Computed values

Li₁₁Mn₁₃O₃₂ (lithium manganese oxide) (space group C2/m, no. 12) by r2SCAN+U (remark: the magnetic order is undecided) => largest site-resolved magnetic moment 2.66 μ_B, μ_0M_s 0.83 T, Fermi-level spin polarization magnitude 100 %, energy advantage of parallel spin alignment over the best alternative arrangement 4 meV per magnetic atom